Simulation summary

Rb2KNF6 [Fm-3m] was studied in HSE06, where its computed band gap Eg equals 4.46 eV.
CaCdSn [P63/mmc] was studied in PBEsol, where its computed band gap Eg equals 0.00 eV.
Within HSE06, double perovskite Sr2CaIrO6 (remark: not the ground state) is found to have a computed band gap Eg of 1.54 eV.
VHf2NbO8 [Cmm2] was studied in SCAN, where its computed band gap Eg equals 0.82 eV.
Within HSE06, Cu2CdSiSe2Te2 [C2] (-1% uniaxial strain along [001]) is found to have a computed band gap Eg of 1.39 eV.
VMn2Al5 [I4/mmm] was studied in PBEsol+DMFT, where its computed band gap Eg equals 0.00 eV.
Mo3WO12 [Cm] was studied in GW (G0W0@HSE06), where its computed band gap Eg equals 3.50 eV.
Within MN12-SX, TaMo2 [Fd-3m] is found to have a computed band gap Eg of 0.00 eV.
Within HSE06, CaFeNiSi2 [F222] is found to have a computed band gap Eg of 0.00 eV.
Within HSE06, Tl2MnSiTe4 [I-42m] is found to have a computed band gap Eg of 1.11 eV.
HfCuPb [P63/mmc] (lattice fixed to that of HfCuSn) was studied in HSE06, where its computed band gap Eg equals 0.00 eV.
Within PBEsol, Y3AlTe6 [R-3] is found to have a computed band gap Eg of 0.22 eV.
Sc4P3S [Cmmm] (+1.6% biaxial strain in the (100) plane) was studied in HSE06, where its computed band gap Eg equals 0.00 eV.
Within PBEsol, Ni2Cu3 [Immm] (biaxially strained by +2% in the (100) plane) is found to have a computed band gap Eg of 0.00 eV.
Within HSE06+D3, Hf2Zr2S7Se [P3m1] (+2% uniaxial strain along [0001]) is found to have a computed band gap Eg of 1.15 eV.
Within HSE06, RuCoNiCu2Al5 [Amm2] is found to have a computed band gap Eg of 0.00 eV.
divanadium carbide (V2C) [P-3m1] was studied in OFR2, where its computed band gap Eg equals 0.00 eV. In the lab, VC0.5 (alloy, orthorhombic, Pbcn) shows a band gap of 0 eV (a metal, no gap).
Within HSE06, RbMg4As3 [P4/mmm] is found to have a computed band gap Eg of 1.72 eV.
NiAuAg3In [P-6m2] (on the lattice of NiAuCu3In) was studied in r2SCAN, where its computed band gap Eg equals 0.00 eV.
Sc5PdSn4 [P4/mmm] was studied in HSE06, where its computed band gap Eg equals 0.00 eV.
FeMnNi3 [Cmcm] (5 GPa) was studied in PBEsol+DMFT, where its computed band gap Eg equals 0.00 eV.
Zn6SSe2Te3 [Pm] (biaxially strained by +3% in the (001) plane) was studied in HSE06@PBE, where its computed band gap Eg equals 1.77 eV.
Ru2CoAl4 [P4/mmm] was studied in WC, where its computed band gap Eg equals 0.00 eV.
CaMgNiGa2 [P4/mmm] (1.5 GPa) was studied in LDA, where its computed band gap Eg equals 0.00 eV.
Within TASK, BaInTe2F [P4/mmm] is found to have a computed band gap Eg of 0.00 eV.
BaRh3Ni2 [P6/mmm] was studied in HSE06, where its computed band gap Eg equals 0.00 eV.
Pt5CuP [P4/mmm] (+1.2% uniaxial strain along [100]) was studied in r2SCAN, where its computed band gap Eg equals 0.00 eV.
Be2Mg3Se2Te3 [R3m] (-2% biaxial strain in the (0001) plane) was studied in HSE06, where its computed band gap Eg equals 2.12 eV.
Within HSE06, K2NaNF6 [Fm-3m] is found to have a computed band gap Eg of 4.29 eV.
Within HSE06, CdMg3O4 [R-3m] is found to have a computed band gap Eg of 3.88 eV.
Ga4B3As7 [R3m] (+2% biaxial strain in the (0001) plane, other dimensions held) was studied in r2SCAN, where its computed band gap Eg equals 0.29 eV.
Within PBEsol, brookite titanium dioxide (+3.6% shear, axes [001] and [100]) is found to have a computed band gap Eg of 2.30 eV. When unstrained TiO2 (brookite, Pbca) is measured, the band gap is 3.2 eV.